According to PET-MAD-S 1.6+D3(BJ) (machine-learned potential), RbLi2F3 (I4/mmm, #139) has a lowest optical phonon at the zone centre (negative if imaginary) of 121.6 cm⁻¹, a mean lattice thermal conductivity at 300 K of 4.258 W/(m K) and a mean lattice thermal conductivity at 300 K with a single isotope of each element of 4.277 W/(m K).
According to r2SCAN+D3(BJ), Ag2RhO2F (P-3m1, #164) (remark: doubtful) has a hole mass (harmonic mean over directions) of 0.896 m_e.
According to DFT-LDA, Cd4S3Te (Pm, #6) (remark: doubtful: the gap is so narrow that the bands may be inverted) has a hole mass (harmonic mean over directions) of 0.179 m_e.
According to DFT (PBEsol), SrMg3La2 (P4/mmm, #123) has a bulk modulus of 30 GPa.
At the DFT-LDA level, cubic ZnS (+4.5% shear deformation between [110] and [001]) shows a calculated band gap of 1.9 eV. In experiments on unstrained ZnS (cubic, F-43m), the band gap is 3.8 eV (single crystal).
According to LDA (VWN), HfNbN2 (P-3m1) has a calculated band gap of 0.0 eV.
According to MACE-MPA-0 (machine-learned potential), Ba2In2O5 (I-42m, #121) has a formation energy of -2.1 eV per atom.
At the DFT (PBEsol) level, AuAg4 (I4/m, #87) shows a volume of 17 Å³ per atom.